| compound | space group | system | theory | remark | result |
|---|---|---|---|---|---|
| a single W adatom on one layer of pseudomorphic Ta on W(110) | - | - | r2SCAN+rVV10 | not checked against measurements; the added element's arrangement is assumed | adatom migration barrier for hopping in the most favorable direction 0.606 eV |
| a-SiO$_{2}$ with a surface OH coverage of 4.1 per nm² | - | reaction Ru(tmm)(CO)3 → Ru(tmm)(CO)2* + CO (Ru(tmm)(CO)3 = tricarbonyl(trimethylenemethane)ruthenium) at a full inhibitor layer of tris(dimethylamino)(methyl)silane (bound by SiMe(NMe2)3 + H* → SiC5H15N2* + C2H7N; 1.4 per nm²), 1.45 nm² periodic slab model | rev-vdW-DF2//r2SCAN+rVV10 | not checked against measurements; one patch of a glass that a learned potential made; the slab has a lower form | TS energy relative to separated reactants 1.43 eV; activation barrier from the adsorbed state 2.02 eV; transition-state destabilization by the inhibitor (positive if raised), inhibited minus uninhibited surface at their respective best sites 0.34 eV; E(adsorbed products) − E(separated reactants) 1.40 eV; E(separated products) − E(separated reactants) 1.10 eV |
| perovskite SrTiO$_{3}$ with 3 Sr replaced by Ba in a supercell of 4 formula units | - | lowest arrangement found, (001) film at +1% biaxial strain, space group Pmm2, pseudocubic axes a ≤ b | PBEsol on r2SCAN+rVV10 geometries | not checked against measurements; for one orientation of the dopants | average barium Born charge along a 2.81 e; mean Born effective charge Z*$_{bb}$ of Ba 2.81 e; mean cc component of the Born effective charge tensor of Ba 2.73 e; average strontium Born charge along a 2.63 e; mean Born effective charge Z*$_{bb}$ of Sr 2.63 e; mean cc component of the Born effective charge tensor of Sr 2.58 e |
| CH$_{3}$C(C)C(a) → CH$_{2}$C(C)C(a) + H(a) on the Ru(10$\bar{1}$5) facet | - | - | r2SCAN+rVV10//rev-vdW-DF2 | not checked against measurements | reaction energy with each species adsorbed separately -0.25 eV |
| CH$_{3}$N(CH$_{3}$)CHC(CH$_{2}$)O(a) → CH$_{3}$N(CH$_{2}$)CHC(CH$_{2}$)O(a) + H(a) on the Cu(111) facet | - | - | harmonic transition-state theory on rev-vdW-DF2 | this method missed its lab check on barriers | log10 of the rate constant of the forward reaction in s⁻¹ at 200 °C 5.9; log10 of the rate constant of the forward reaction in s⁻¹ at 300 °C 7.1; log10 of the rate constant of the forward reaction in s⁻¹ at 400 °C 8.0; log₁₀(k_−1/s⁻¹), reverse step, per site with θ = 1 for each reacting adsorbate, T = 300 °C 10.6 |
| hydroxyl-terminated α-Al$_{2}$O$_{3}$(0001) at a bridging OH coverage of 15.3 nm⁻² | - | N atom (in C3H8HfN; bonded to 2 C and Hf) of the adsorbed product of the step O-H* + (O)2Hf(NEtMe)2* → (O)3Hf(NEtMe)* + HNEtMe (earlier: Hf(NEtMe)4 binds at O-H and loses NEtMe as HNEtMe, then the grafted group loses NEtMe as HNEtMe to another O-H), at a coverage of 0.73/nm² | r2SCAN+rVV10 | the product may have lower forms | N-C bond distance 1.45 angstrom; N-Hf bond distance 2.06 angstrom; height above the topmost non-hydrogen atom of the adsorbate-free surface 2.9 angstrom |
| Gd-doped polar orthorhombic Hf$_{0.5}$Zr$_{0.5}$O$_{2}$ (Pca2₁) with Gd on 12.5% of cation sites and charge-compensating vacancies on 3.12% of O sites | - | (111) film, 0% biaxial strain, Hf$_{14}$Zr$_{14}$Gd$_{4}$O$_{62}$ SQS cell, single domain, axis 1 = long axis, axis 3 ∥ P (fluorite reference) | r2SCAN | not checked against measurements | stiffness tensor element c$_{44}$ 73 GPa; stiffness tensor element c$_{55}$ 57 GPa; stiffness tensor element c$_{66}$ 96 GPa |
| a free-standing (112) film of 8 cation layers cut from tetragonal (P42/nmc) HfO2 | - | indexed on a 3.6 × 3.6 × 5.2 Å cell, at +1.5% biaxial strain, bare | r2SCAN+rVV10 | not checked against measurements; it may have no barrier to the lower form; only metastable | average bond length d$_{avg}$ in cation layer 1 counted from the side where the vacuum level is higher 2.030 angstrom; average bond length d$_{avg}$ in cation layer 2 counted from the side where the vacuum level is higher 2.093 angstrom; average bond length d$_{avg}$ in cation layer 3 counted from the side where the vacuum level is higher 2.159 angstrom; average bond length d$_{avg}$ in cation layer 4 counted from the side where the vacuum level is higher 2.134 angstrom; average bond length d$_{avg}$ in cation layer 5 counted from the side where the vacuum level is higher 2.104 angstrom; average bond length d$_{avg}$ in cation layer 6 counted from the side where the vacuum level is higher 2.109 angstrom |
| gaseous PtOCl2 | - | name: dichlorooxoplatinum | r2SCAN-D4//ωB97X-D3(BJ) | not checked against measurements | VDE (anion) 3.67 eV |
| amorphous In-Ga oxide (In:Ga = 1:1) | - | O atom (bonded to 2 In and 1 Ga at 1.91 to 2.12 Å), defect-free, quenched sample 2 | r2SCAN | such values missed their lab check; a learned potential made the glass | oxygen-17 quadrupolar coupling C_Q 5.91 MHz; electric field gradient asymmetry parameter 0.22 |
| amorphous Si3N4 with 4.3 NH2 and 4.3 NH per nm² | - | reaction N-H* + Ru(tmm)(CO)3 → N-Ru(CO)3(tmm·H)* (Ru(tmm)(CO)3 = tricarbonyl(trimethylenemethane)ruthenium) at a full inhibitor layer of acetylacetone (enol) (bound by Hacac + NH2* → C5H7O2* + NH3; 3.4 per nm²), 1.16 nm² cell, gas at 10 Pa | transition-state theory on rev-vdW-DF2//r2SCAN+rVV10 | not checked against measurements; from a constrained structure, not a true saddle; its edge-sharing tetrahedra may be unusually reactive; one patch of a glass that a learned potential made; the slab has a lower form; with estimated vibrations | log10 k$_{fwd}$ (k$_{fwd}$ in s⁻¹, adsorbed reactant) at 250 °C -25.4 |
| InGaZnO$_{4}$ | P2/m | complex of a nitrogen substitutional on oxygen and a nitrogen substitutional on oxygen, ordered cations, ground-state configuration in each charge state | r2SCAN | the supercell may bias an open shell's anisotropy; not checked against measurements | slope of defect formation energy vs. (001) biaxial tensile strain, charge state -1, Fermi level at VBM -67 meV/%; dE_f/dε (uniaxial stress ∥ [100], tensile ε > 0, q = -1, E$_{F}$ = E$_{VBM}$) -10 meV/% |
| a-In–Ga–Zn–O with cation ratio In:Ga:Zn = 5:1:3 | - | O atom (bonded to 3 In and 1 Ga at 1.88 to 2.25 Å), quenched sample no. 2, free of defects | r2SCAN with semicore states | such values missed their lab check; a learned potential made the glass | oxygen-17 quadrupolar coupling C_Q 2.26 MHz |
| amorphous HfO$_{2}$ sandwiched between TiN(001) electrodes with 5.2 additional O atoms/nm² | - | added Si atom (bonded to 5 O at 1.66 to 1.80 Å; 3.1 Å into the amorphous HfO2 from the electrode's outer plane) at Si on Hf's site (3.1 Å into the amorphous HfO2 from the electrode's outer plane) in a stack | r2SCAN | one small model of the interface; the stack has a lower, rebuilt form | ground-state net Bader charge on the silicon atom 3.31 e; electron accumulation on the atom upon its core ionization, counted over bands within approx. 1 eV of the Fermi level 0.01 |
| H:Si(001)-2×1 | - | band of the Si-H stretch of SiH bonded to three Si (2 modes per cell) at the reacting site before the step BH3(g) + H* → BH2* + H2(g) (at a surface Si atom), slab model with a cell area of 2.4 nm² | rev-vdW-DF2 | - | average interatomic distance in the bonds that stretch 1.505 angstrom |
| gaseous Ge(OH)(acac) | - | name: (acetylacetonato)(hydroxo)germanium | ωB97M-V//ωB97X-D3(BJ) | - | ΔE for cation relaxation from the neutral equilibrium structure -0.79 eV; change in anion energy upon geometry optimization from the neutral structure -0.51 eV |